Formula, Symmetry, Functional, Remark, Formation energy referenced to the Cm phases of Ga3BN2As2 and Ga3AlN2As2 [meV atom⁻¹]
Ga6AlBN4As4, P1, WC, doubtful: it includes the strain energy of another functional's geometry, 4.265